SrZn3ZrN4 in P42/m
functional: r2SCAN
magnetization M: 0.00 μ_B/atom

P₃H₁₂IBr₂ in R3̄c, no. 167
functional: r2SCAN+rVV10
magnetization M: 0.00 μ_B/atom

CaPb₂Cl₆ in P6̄2m, no. 189
functional: vdW-DF-cx
magnetization M: 0.00 μ_B/atom

KNaAl₂Te₄ in I422, no. 97
functional: r2SCAN+rVV10
magnetization M: 0.00 μ_B/atom

Sr3AsCl3 in Pm-3m
functional: HSE06
magnetization M: 0.00 μ_B/atom

CoHf2Te2 in P63/mmc
functional: r2SCAN+rVV10
magnetization M: 0.03 μ_B/atom

HfWSi in P6̄2m, no. 189
functional: rev-vdW-DF2
magnetization M: 0.00 μ_B/atom

Pt₃SeSBr₂ in Imm2, no. 44
functional: r2SCAN
magnetization M: 0.00 μ_B/atom

Ca₂PtTe in Fm3̄m, no. 225
functional: r2SCAN
magnetization M: 0.00 μ_B/atom

Ca₃LaGa₈ in P6/mmm, no. 191
functional: r2SCAN
magnetization M: 0.00 μ_B/atom

barium zinc niobate in P3̄m1, no. 164
functional: r2SCAN
magnetization M: 0.00 μ_B/atom

LiCu₃S₈ in R3̄, no. 148
functional: PBEsol
magnetization M: 0.00 μ_B/atom

AlHf₄N₃ in P6₃/mmc, no. 194
functional: r2SCAN
magnetization M: 0.00 μ_B/atom

GaTeBr in Pnnm, no. 58
functional: r2SCAN+rVV10
magnetization M: 0.00 μ_B/atom

Zr₄C₃H in R3̄m, no. 166
functional: r2SCAN
magnetization M: 0.08 μ_B/atom

Ta₂Co₃Si in P6₃/mmc, no. 194
functional: r2SCAN+rVV10
magnetization M: 0.06 μ_B/atom